Calculated properties

compound & symmetry & system & method & remark & engineering shear strain at peak shear stress [%] \\
\hline
tantalum disilicide (TaSi$_{2}$) & P6$_{2}$22 & C40 structure, in shear on (11-20) along [0001], other stresses relaxed & r2SCAN & not checked against measurements & 20.6 \\
potassium metatantalate (KTaO$_{3}$) & Pm$\bar{3}$m & cubic perovskite structure, in shear on (110) along [1-10], other stresses relaxed & PBEsol & not checked against measurements; in r2SCAN an instability sets in before the peak & 28 \\
gallium(III) antimonide (GaSb) & F$\bar{4}$3m & in shear on (110) along [1-10], other stresses relaxed & r2SCAN & not checked against measurements & 28 \\
gallium sesquioxide (Ga$_{2}$O$_{3}$) & R$\bar{3}$c & corundum-type structure, in shear on (0001) along [-1100], other stresses relaxed & RPBE & not checked against measurements; in r2SCAN an instability sets in before the peak & 19.1 \\